{"compound": "gaseous Ta(NEt)F3⁻", "system": "doublet, anion of: (ethylimido)trifluorotantalum", "method": "ωB97X-D3(BJ)", "largest ∠F–Ta–N [°]": 135}
{"compound": "gaseous TaF4(NCO)⁺", "system": "doublet, cation of: tetrafluoro(isocyanato)tantalum", "method": "ωB97X-D3(BJ)", "largest ∠F–Ta–N [°]": 176}